Q: What does rev-vdW-DF2//r²SCAN+rVV10 give for the reaction Si-H* + Mg(EtCp)2 → Si-Mg(EtCp)* + EtCpH (ligand exchange on a hydrogen-ended surface) on Si(100)-(2×1):H (one H per dimer atom) (lateral cell size 1.18 nm²) (remark: not checked against measurements)?
A: The E(TS) − E(adsorbed reactants) is 1.20 eV, the energy of the activated complex with the isolated reactants taken as zero is 0.46 eV, the E(TS) − E(adsorbed products) is 0.63 eV and the overall Ea (max. rise from any state to a later state, incl. desorption) is 1.20 eV.

Q: What does rev-vdW-DF2 on r²SCAN+rVV10 geometries give for the reaction Si-O + HCl → Si-Cl + H-O of one molecule with one Si-O bond in a-SiO2 with a low mass density (at the bond with the most stable TS found) (remark: barely checked against measurements; the glass is a bond-switching model; probably about 0.2 eV too low, to judge by coupled cluster on molecules; the attacked bond doesn't fully break)?
A: The transition-state energy above the molecule's lowest state beside the bond is 0.89 eV.

Q: What does HSE06-D3(BJ)//r²SCAN+rVV10 with a ωB97M-V cluster correction give for the etch step (*Ge)(*GeH)2Ge• + CH3Cl(g) → (*Ge)(*GeH)2GeCl + CH3(g) (the dangling bond taking Cl from CH3Cl) on H-terminated Ge(110) (one H per surface Ge atom) (1.36 nm² slab model) (remark: r2SCAN+rVV10 missed its lab check on barriers; semilocal DFT tends to lower or remove radicals' barriers)?
A: The E(TS) − E(adsorbed reactants) is 0.76 eV, the transition-state energy minus the sum of the isolated reactant energies is 0.53 eV, the E(TS) − E(adsorbed products) is 0.72 eV and the overall Ea (max. rise from any state to a later one, incl. desorption) is 0.76 eV.